First-principles data

We ran r2SCAN meta-GGA on Si dangling bond with two Si and one O back bonds near the Si(001)/SiO2 interface (1.2 Å into the Si from interface 1, total charge 0, reaction: Si-H + H′2 → Si-H′ + HH′) (remark: one path at one site in one model; the same calculation in HSE06 missed its lab check) and found that its E_rel of the initial state (ref. charge-neutral passivated site alone and free H2) is -0.03 eV, its energy at the top of the reaction barrier, taking the isolated uncharged passivated site plus H2 in vacuum as zero is 2.04 eV and its FS energy vs. lone neutral passivated center and H2(g) is 0.59 eV. When an O atom (neighbours Ga at 1.86 Å (which has 4 O), In at 2.13 Å (5 O), In at 2.23 Å (5 O), In at 2.31 Å (6 O); 2.62 Å from the defect) at an O vacancy (charge +2; the missing O was bonded to 1 In and 2 Ga; nearest metals Ga at 2.0 Å, In at 2.4 Å, Ga at 2.6 Å, Zn at 2.6 Å and In at 3.2 Å) in amorphous In-Ga-Zn-O (In:Ga:Zn = 1:2:1) is calculated with r2SCAN with half a core hole (remark: such values missed their lab check; a learned potential made the glass; includes a lasting rearrangement of the glass), the change in oxygen K-edge X-ray absorption onset energy from that of the same atom without the defect is 0.44 eV and the O K-edge XAS centroid shift vs. the same atom in the defect-free structure is 0.18 eV. We ran r2SCAN+rVV10 on the reaction Si-O + HF → Si-F + H-O of one molecule with one Si-O bond in Si30C10O55H30 supercell representing OSG (SiCOH) with 1 terminal methyl per 3 Si (at one 1.6 Å bond picked as typical, with the attacked Si bonded to 4 O, and the leaving O to 2 Si at an angle of 164° to the bond, with the molecule beside it, before it reacts) (remark: the glass is a bond-switching model) and found that its d(Si–O) between the attacked and leaving atoms is 1.60 angstrom, its Si···F separation of the attacked centre and the guest molecule's F is 3.93 angstrom, its distance between the F of the molecule and the transferred H is 0.95 angstrom and its distance between the leaving O and the transferred H is 3.65 angstrom. When Al2La in Fd-3m is calculated with r2SCAN + defect scattering theory (remark: not checked against measurements; this defect holds the excess only below a site fraction of about 4e-08 at 400 °C), the vacancy resistivity per at.% of La in excess of stoichiometry, dilute limit, for vacant Al sites is 82.8 μΩ·cm. When Mo(CH3NCH2)(N(CH3)2) adsorbed on Mo/N-terminated β-Mo2N(001) is calculated with rev-vdW-DF2, the net charge of the adsorbed species by Bader analysis is -0.40 e, the work function shift on adsorption at 1 adsorbate per 1.08 nm² is -0.85 eV and the highest harmonic vibrational frequency of the adsorbate is 3045 cm-1. When YNiGe2 (yttrium nickel germanide) in Cmcm, no. 63 (r2SCAN structure, axes a < c < b) is calculated with LAK, the ρ₀λ product along a (constant mean free path approximation) is 13.3 ×10⁻¹⁶ Ω m², the (ρ₀λ)_b, constant mean free path is 21.8 ×10⁻¹⁶ Ω m², the c-axis ρ₀λ figure of merit in the constant-mean-free-path approximation is 12.8 ×10⁻¹⁶ Ω m² and the ratio λ/⟨σ⟩ of mean free path to direction-averaged conductivity (constant λ) is 15.1 ×10⁻¹⁶ Ω m². When the reaction Ir(EtCp)(cod)* → Ir(cyclo[C(CHCH3)CHCHCHCH])(cod)* + H* on Si-terminated IrSi(011) (axes b < a < c) (cod: 1,5-cyclooctadiene) is calculated with RPBE//rev-vdW-DF2 (remark: this method puts whole depositions too far uphill), the reaction energy with each species adsorbed separately is -0.43 eV. We ran RPBE//r2SCAN+rVV10 on the etch step (*O)3TiF + HF(g) + H2O(g) → (*O)2TiF2···*OH + H2O(g) (HF adding across the Ti-O back bond, with H2O as the proton's relay; Ti in place of the reacting Si atom) on hydroxylated α-cristobalite SiO2(101) (4.9 OH/nm², single silanols) (1.63 nm² cell) (remark: not checked against measurements) and found that its net energy change from isolated reactants to isolated products is -0.15 eV, its reaction energy ΔE at the most favourable site found (isolated reactants to isolated products) is -0.50 eV and its E(adsorbed products) − E(separated reactants) is -0.56 eV.